Computed values

bare Cu(111) surface, tricarbonyl(trimethylenemethane)ruthenium adsorbed on a full inhibitor layer of ethanethiol (bound by EtSH → C2H5S* + ½ H2; 6.1 per nm²), less one molecule per cell,, surface cell area 1.48 nm²
functional: r2SCAN+rVV10
remark: not checked against measurements
molecular E_ads, negative for exothermic adsorption: -0.52 eV